Task: estimate the HSE06 hybrid DFT result for rhombohedral MnTi3V2(PO4)6 (space group R3).
Answer: optical dielectric constant 3.50, refractive index 1.87, birefringence Δn 0.140, below-gap reflectance 0.092 and electronic polarizability αe 48.0 Å³ per formula unit

Task: estimate the HSE06+SOC result for electron carriers in orthorhombic K2NaAlP2 (space group Ibam).
Answer: thermoelectric power at room temperature and a carrier density of 1e+18 cm⁻³ -360 μV/K, thermoelectric power at room temperature and a carrier density of 1e+19 cm⁻³ -200 μV/K, thermoelectric power at room temperature and a carrier density of 1e+20 cm⁻³ -104 μV/K and thermoelectric power at room temperature and a carrier density of 1e+21 cm⁻³ -36 μV/K